Simulation summary

Task: estimate the HSE12s result for CH4N2S in P-421m.
Answer: computed energy band gap 5.00 eV

Q: What does PET-OMat-S (machine-learned potential) give for orthorhombic EuAg in Pnma?
A: The Voigt–Reuss–Hill shear modulus is 18.19 GPa, the modulus of elasticity (Hill average) is 46.50 GPa, the polycrystalline Poisson's ratio ν (Hill average) is 0.279, the polycrystalline longitudinal sound velocity is 2.845 km s⁻¹, the aggregate shear-wave velocity VS is 1.576 km s⁻¹ and the ΘD (elastic) is 169.2 K.

Task: estimate the PBEsol result for trigonal InGa₃As₃Sb in P3m1.
Answer: lattice constant a 4.152 Å, c-axis lattice parameter 13.69 Å, calculated density 5.446 g/cc and average distance from each atom to its closest neighbor 2.506 Å

Q: What does r2SCAN+D3(BJ) give for Ti2PtS6 in P-3m1 (on the lattice of Hf2PtS6) (remark: doubtful: a control may not isolate what it is meant to, or may not be quite as described)?
A: The bulk elastic modulus is 26 GPa.